Computed values

compound, space group, system, method, remark, result
IrPtCa2O6, "C2/m, monoclinic", -, r2SCAN, -, theoretical minimum direct energy gap 0.33 eV
GdLiCl4, "I41/a, tetragonal", -, r2SCAN+rVV10, the magnetic order is undecided, magnetic moment 1.17 μB/atom
ThCr2Si2-type Ni2KSe2, -, -, r2SCAN, -, ΔE_f -0.63 eV per atom
InBiBa2O6, "Fm-3m, cubic", -, r2SCAN+rVV10, -, density 7.70 g/cc; E_hull (compound itself excluded from the hull) -34 meV per atom; cohesive energy E_c 4.89 eV per atom
Cd10Au4As, "R-3m, rhombohedral", -, r2SCAN, -, magnetic moment 0.00 μB/atom
PbS2, P-3m1, -, r2SCAN+rVV10, -, "largest eigenvalue of κ_lat (r2SCAN, phonon BTE, T = 300 K) 5.51 W/(m·K)"
RuAsTe, "P21/c, monoclinic", -, "AMSET without the carriers' screening of phonons (r2SCAN's bands fitted to HSE06's, with spin-orbit coupling)", -, "POP share of the total electron scattering rate at 600 K (pure crystal) 91 %; AMSET n-type PF_best/PF_worst at 600 K and the optimal doping for the best axis 1.7; AMSET power factor at 600 K and optimal electron doping along the most favourable axis 44.4 μW/(cm K²); σ (AMSET, n_e = 10¹⁹ cm⁻³, T = 600 K) 40 S/cm; μ_e (n = 10¹⁹ cm⁻³, 600 K, AMSET) 25 cm²/(V s)"
silver tetrabromoaluminate (AgAlBr4), "P-42c, tetragonal", -, r2SCAN, -, bulk modulus 9 GPa
Pd2BiO4, "P-1, triclinic", -, r2SCAN, -, modulus of elasticity in shear 51 GPa; tensile modulus 131 GPa
Bi2Ba5O2, "C2/m, monoclinic", -, r2SCAN+rVV10, -, mean atomic volume 39.9 Å3/atom
Ni16La7, "I-42m, tetragonal", -, r2SCAN, -, smallest principal value of the phonon-limited resistivity tensor at 300 K 161.65 μΩ·cm
Co2LiS4, "Fd-3m, cubic", -, r2SCAN, -, density 3.84 g/cc; E_hull (compound itself excluded from the hull) 71 meV per atom; cohesive energy E_c 3.90 eV per atom; DOS at E_F 0.79 per eV per atom
MnRhAl2, I4/mmm, -, r2SCAN, -, ΔE_f -0.69 eV per atom
NbHfC2, "R-3m, rhombohedral", -, "Ziman's formula (on r2SCAN's electron-phonon coupling, with PBEsol's spin-orbit correction)", -, "temperature coefficient of the phonon-limited resistivity at 300 K (r2SCAN, with any spin-orbit correction) 0.444 % per K"
Ca2AlO4, I4/mmm, -, r2SCAN, -, theoretical bandgap 0.00 eV
TaZr5C6, "C2/m, monoclinic", -, "phonons alone in r2SCAN, at 300 K", -, electron MFP at 300 K from r²SCAN 11.1 nm
ZrHfCN, "R3m, rhombohedral", -, r2SCAN, -, ΔE_f -1.54 eV per atom
Sr2Si5N8, "Pmn21, orthorhombic", -, r2SCAN, -, density 3.90 g/cc; E_hull (compound itself excluded from the hull) -48 meV per atom; cohesive energy E_c 5.74 eV per atom
Ni4MgO8, "R-3m, rhombohedral", "temperature: 300, mass of: Mg, mass: 137.0", "Boltzmann equation in the hybrid HSE06, with Mg's mass set to 137", without scattering by spins, BTE-calculated LTC along the b axis at 300 K using the HSE06 hybrid functional with one element assigned a different mass 24.64 W/(m·K); HSE06 phonon thermal conductivity in the c direction at 300 K from the Boltzmann transport equation with the mass of one atomic species changed 7.33 W/(m·K)
Ni2BaF6, "P-31m, trigonal", -, r2SCAN, -, ΔE_f -2.89 eV per atom
BiSr3N, "Pm-3m, cubic", -, r2SCAN+rVV10, -, magnetic moment 0.00 μB/atom
MgZn2-type BaNa2, -, -, "phonons alone in r2SCAN, at 300 K", -, electron MFP at 300 K from r²SCAN 11.8 nm
C15 Rh2La, "Fd-3m, cubic", -, r2SCAN, -, ΔE_f -0.72 eV per atom
titanium monosulphide (TiS), "P63/mmc, hexagonal", -, r2SCAN+rVV10, -, modulus of elasticity in shear 87 GPa; tensile modulus 218 GPa